{"formula": "Bi3InTe6", "sg": "Cmc21", "xc": "r²SCAN+rVV10", "Bi 6s electron count per atom (filled states)": 2.0, "normalized first moment of the occupied Bi 6s projected density of states about the VBM [eV]": -10.78, "Bi 6p electron count per atom (filled states)": 2.5, "In 5s electron count per atom (filled states)": 1.1, "normalized first moment of the occupied In 5s projected density of states about the VBM [eV]": -6.05, "In 5p electron count per atom (filled states)": 1.8}
{"formula": "Cr3C2", "sg": "Cmcm", "xc": "r2SCAN", "Cr 3d electron count per atom (filled states)": 5.0, "chromium 3d band centre (filled states only, Fermi level at zero) [eV]": -2.94, "C 2p electron count per atom (filled states)": 3.3, "carbon 2p band centre (filled states only, Fermi level at zero) [eV]": -5.03}
{"formula": "Rb2SeS3", "sg": "C2/c", "xc": "r²SCAN+rVV10", "Rb 4p electron count per atom (filled states)": 6.0, "normalized first moment of the occupied Rb 4p projected density of states about the VBM [eV]": -10.83, "Se 4p electron count per atom (filled states)": 4.0, "normalized first moment of the occupied Se 4p projected density of states about the VBM [eV]": -3.51, "S 3p electron count per atom (filled states)": 4.6, "normalized first moment of the occupied S 3p projected density of states about the VBM [eV]": -2.67}
{"formula": "glaserite-type rubidium lutetium double phosphate", "xc": "r2SCAN", "P 3p electron count per atom (filled states)": 1.1, "normalized first moment of the occupied P 3p projected density of states about the VBM [eV]": -4.74, "O 2p electron count per atom (filled states)": 5.1, "normalized first moment of the occupied O 2p projected density of states about the VBM [eV]": -2.44}
{"formula": "K2Mn(SO4)F3", "sg": "P21/c", "xc": "r²SCAN+U", "O 2p electron count per atom (filled states)": 4.9, "normalized first moment of the occupied O 2p projected density of states about the VBM [eV]": -3.33, "F 2p electron count per atom (filled states)": 5.7, "normalized first moment of the occupied F 2p projected density of states about the VBM [eV]": -3.78}
{"formula": "BaPt3GeSi", "sg": "Cmcm", "xc": "r2SCAN", "Ba 5p electron count per atom (filled states)": 6.0, "barium 5p band centre (filled states only, Fermi level at zero) [eV]": -13.68, "Pt 5d electron count per atom (filled states)": 9.1, "platinum 5d band centre (filled states only, Fermi level at zero) [eV]": -3.58, "Ge 4s electron count per atom (filled states)": 1.5, "germanium 4s band centre (filled states only, Fermi level at zero) [eV]": -9.35}
{"formula": "C14H12Cl4Sn", "sg": "C2/c", "xc": "r²SCAN+rVV10", "Sn 5s electron count per atom (filled states)": 1.2, "normalized first moment of the occupied Sn 5s projected density of states about the VBM [eV]": -7.26, "Sn 5p electron count per atom (filled states)": 1.6, "C 2p electron count per atom (filled states)": 3.1, "H 1s electron count per atom (filled states)": 0.7, "normalized first moment of the occupied H 1s projected density of states about the VBM [eV]": -5.48}
{"formula": "YGaSn", "sg": "P3m1", "xc": "r2SCAN", "Y 4d electron count per atom (filled states)": 2.1, "yttrium 4d band centre (filled states only, Fermi level at zero) [eV]": -2.71, "Ga 4s electron count per atom (filled states)": 1.1, "gallium 4s band centre (filled states only, Fermi level at zero) [eV]": -7.27, "Ga 4p electron count per atom (filled states)": 2.2, "gallium 4p band centre (filled states only, Fermi level at zero) [eV]": -3.68}
{"formula": "Sn3GeO8", "sg": "Immm", "xc": "r2SCAN", "Sn 5s electron count per atom (filled states)": 0.6, "normalized first moment of the occupied Sn 5s projected density of states about the VBM [eV]": -6.85, "Sn 5p electron count per atom (filled states)": 0.9, "normalized first moment of the occupied Sn 5p projected density of states about the VBM [eV]": -4.11, "Ge 4s electron count per atom (filled states)": 0.6, "normalized first moment of the occupied Ge 4s projected density of states about the VBM [eV]": -7.92}
{"formula": "Ce2AtBr5", "sg": "Pm", "xc": "r²SCAN+U", "Ce 5d electron count per atom (filled states)": 1.6, "Ce 4f electron count per atom (filled states)": 1.2, "normalized first moment of the occupied Ce 4f projected density of states about the VBM [eV]": -0.35, "At 6p electron count per atom (filled states)": 5.2, "normalized first moment of the occupied At 6p projected density of states about the VBM [eV]": -0.95, "Br 4p electron count per atom (filled states)": 5.3}
{"formula": "V3Co2Pt2", "sg": "Cmmm", "xc": "r2SCAN", "V 3d electron count per atom (filled states)": 3.9, "vanadium 3d band centre (filled states only, Fermi level at zero) [eV]": -1.97, "Co 3d electron count per atom (filled states)": 7.8, "cobalt 3d band centre (filled states only, Fermi level at zero) [eV]": -2.55, "Pt 5d electron count per atom (filled states)": 8.9, "platinum 5d band centre (filled states only, Fermi level at zero) [eV]": -4.15}
{"formula": "Sc2HfRh3Ge3", "sg": "Amm2", "xc": "r2SCAN", "Sc 3d electron count per atom (filled states)": 1.8, "scandium 3d band centre (filled states only, Fermi level at zero) [eV]": -2.36, "Hf 5d electron count per atom (filled states)": 3.0, "hafnium 5d band centre (filled states only, Fermi level at zero) [eV]": -2.82, "Rh 4d electron count per atom (filled states)": 8.3, "rhodium 4d band centre (filled states only, Fermi level at zero) [eV]": -2.98}
{"formula": "BaSrHfSnO6", "sg": "F-43m", "xc": "r2SCAN", "Ba 5p electron count per atom (filled states)": 5.9, "normalized first moment of the occupied Ba 5p projected density of states about the VBM [eV]": -10.34, "Hf 5d electron count per atom (filled states)": 1.8, "normalized first moment of the occupied Hf 5d projected density of states about the VBM [eV]": -2.86, "Sn 5s electron count per atom (filled states)": 0.6, "normalized first moment of the occupied Sn 5s projected density of states about the VBM [eV]": -6.30}
{"formula": "Na2CeCl5", "sg": "Cmcm", "xc": "r²SCAN+U", "Ce 5d electron count per atom (filled states)": 1.5, "Ce 4f electron count per atom (filled states)": 1.2, "normalized first moment of the occupied Ce 4f projected density of states about the VBM [eV]": -0.21, "Cl 3p electron count per atom (filled states)": 5.6, "normalized first moment of the occupied Cl 3p projected density of states about the VBM [eV]": -2.81}
{"formula": "NiPtGa4", "sg": "P4/mmm", "xc": "r2SCAN", "Ga 4p electron count per atom (filled states)": 2.0, "gallium 4p band centre (filled states only, Fermi level at zero) [eV]": -3.94}
{"formula": "Rb2K2F5", "sg": "Cmce", "xc": "r2SCAN", "Rb 4p electron count per atom (filled states)": 6.0, "rubidium 4p band centre (filled states only, Fermi level at zero) [eV]": -7.41, "K 3p electron count per atom (filled states)": 6.0, "potassium 3p band centre (filled states only, Fermi level at zero) [eV]": -9.75, "F 2p electron count per atom (filled states)": 5.7, "fluorine 2p band centre (filled states only, Fermi level at zero) [eV]": -0.91}
{"formula": "Y4Ge3Si", "sg": "Pmm2", "xc": "r2SCAN", "Si 3p electron count per atom (filled states)": 2.9, "silicon 3p band centre (filled states only, Fermi level at zero) [eV]": -2.86}
{"formula": "HfZrCoRh", "sg": "F-43m", "xc": "r2SCAN", "Hf 5d electron count per atom (filled states)": 3.0, "hafnium 5d band centre (filled states only, Fermi level at zero) [eV]": -2.82, "Zr 4d electron count per atom (filled states)": 3.1, "zirconium 4d band centre (filled states only, Fermi level at zero) [eV]": -2.77, "Co 3d electron count per atom (filled states)": 7.7, "cobalt 3d band centre (filled states only, Fermi level at zero) [eV]": -2.61}
{"formula": "Pb4Sb6S13", "sg": "C2/m", "xc": "r²SCAN+rVV10", "Pb 6s electron count per atom (filled states)": 1.9, "normalized first moment of the occupied Pb 6s projected density of states about the VBM [eV]": -6.95, "Pb 6p electron count per atom (filled states)": 1.5, "Sb 5s electron count per atom (filled states)": 1.8, "normalized first moment of the occupied Sb 5s projected density of states about the VBM [eV]": -8.27, "Sb 5p electron count per atom (filled states)": 2.4}
{"formula": "CuMn10N8", "sg": "C2/m", "xc": "r2SCAN", "Cu 3d electron count per atom (filled states)": 9.6, "copper 3d band centre (filled states only, Fermi level at zero) [eV]": -3.16, "Mn 3d electron count per atom (filled states)": 5.3, "manganese 3d band centre (filled states only, Fermi level at zero) [eV]": -3.73, "N 2p electron count per atom (filled states)": 4.4, "nitrogen 2p band centre (filled states only, Fermi level at zero) [eV]": -5.32}
{"formula": "V4O5F7", "sg": "P1", "xc": "r²SCAN+U", "V 3d electron count per atom (filled states)": 2.8, "normalized first moment of the occupied V 3d projected density of states about the VBM [eV]": -3.77, "O 2p electron count per atom (filled states)": 4.6, "normalized first moment of the occupied O 2p projected density of states about the VBM [eV]": -3.54, "F 2p electron count per atom (filled states)": 5.6, "normalized first moment of the occupied F 2p projected density of states about the VBM [eV]": -4.44}
{"formula": "Ti4SnN2Se", "sg": "P-6m2", "xc": "r2SCAN", "Ti 3d electron count per atom (filled states)": 2.8, "titanium 3d band centre (filled states only, Fermi level at zero) [eV]": -2.77, "Sn 5s electron count per atom (filled states)": 1.5, "tin 5s band centre (filled states only, Fermi level at zero) [eV]": -7.83, "Sn 5p electron count per atom (filled states)": 2.9, "tin 5p band centre (filled states only, Fermi level at zero) [eV]": -3.54}
{"formula": "Sc4Mo2Al3C3", "sg": "C2/c", "xc": "r2SCAN", "Sc 3d electron count per atom (filled states)": 1.8, "scandium 3d band centre (filled states only, Fermi level at zero) [eV]": -2.19, "Mo 4d electron count per atom (filled states)": 5.1, "molybdenum 4d band centre (filled states only, Fermi level at zero) [eV]": -2.90, "Al 3p electron count per atom (filled states)": 2.3, "aluminum 3p band centre (filled states only, Fermi level at zero) [eV]": -2.44}
{"formula": "YScGa2", "sg": "Amm2", "xc": "r2SCAN", "Ga 4p electron count per atom (filled states)": 2.5, "gallium 4p band centre (filled states only, Fermi level at zero) [eV]": -2.01}